{"compound": "tetragonal BaCu2O2", "space_group": "I41/amd, no. 141", "system": "manganese-on-copper substitution, site fraction 1/12", "method": "r2SCAN+rVV10", "net spin moment of the cell [μB]": 4, "largest spin moment on one atom [μB]": 3.425}
{"compound": "tetragonal iron trigallide", "space_group": "P42/mnm, no. 136", "system": "mercury-on-gallium substitution (3-fold site), site fraction 1/24", "method": "r2SCAN+rVV10", "remark": "doubtful", "net spin moment of the cell [μB]": 1, "largest spin moment on one atom [μB]": 0.971}
{"compound": "orthorhombic AgBHg2S4", "space_group": "Pmn21, no. 31", "system": "thallium-on-mercury substitution, site fraction 1/8", "method": "r2SCAN", "net spin moment of the cell [μB]": 0.926, "largest spin moment on one atom [μB]": 0.169}
{"compound": "monoclinic BrClHNa", "space_group": "Cm, no. 8", "system": "sulfur-on-bromine substitution, site fraction 1/9", "method": "vdW-DF-cx", "net spin moment of the cell [μB]": 1, "largest spin moment on one atom [μB]": 0.655}
{"compound": "Tl5Cl3Br2", "space_group": "C2/m", "system": "O substituting for Cl (6-fold site), 11.1% O", "method": "r2SCAN", "net spin moment of the cell [μB]": 1, "largest spin moment on one atom [μB]": 0.726}
{"compound": "zinc-blende beryllium polonide", "space_group": "F-43m, no. 216", "system": "neutral interstitial hydrogen, 32-site supercell", "method": "PBEsol", "net spin moment of the cell [μB]": 1, "largest spin moment on one atom [μB]": 0.503}
{"compound": "cubic silver tetracyanoborate", "space_group": "P-43m, no. 215", "system": "hafnium-on-silver substitution, site fraction 1/4", "method": "PBEsol", "net spin moment of the cell [μB]": 1, "largest spin moment on one atom [μB]": 0.183}
{"compound": "triclinic GaGeIn7P7", "space_group": "P1, no. 1", "system": "well-separated dopants", "method": "r2SCAN", "remark": "doubtful", "net spin moment of the cell [μB]": 0.227, "largest spin moment on one atom [μB]": 0.068}
{"compound": "trigonal Al2Ga4P3Sb3", "space_group": "P3m1, no. 156", "system": "neutral gallium vacancy defect (site 2 of 4), 36-site supercell", "method": "PBEsol+D3", "remark": "doubtful", "net spin moment of the cell [μB]": 0.483, "largest spin moment on one atom [μB]": 0.051}
{"compound": "tetragonal CuPS3", "space_group": "P42/mnm, no. 136", "system": "platinum-on-copper substitution, x_Pt = 12.5%", "method": "HSE06", "net spin moment of the cell [μB]": 1, "largest spin moment on one atom [μB]": 0.399}
{"compound": "trigonal GaIn7Se6Te2", "space_group": "P3m1, no. 156", "system": "neutral antisite gallium on the selenium sublattice (site 6 of 6), 48-site supercell", "method": "LDA", "remark": "doubtful", "net spin moment of the cell [μB]": 0.220, "largest spin moment on one atom [μB]": 0.064}
{"compound": "cubic AlMn4W", "space_group": "F-43m, no. 216", "system": "rhenium-on-manganese substitution, site fraction 1/16", "method": "MS-PBEl", "remark": "doubtful", "net spin moment of the cell [μB]": 15.11}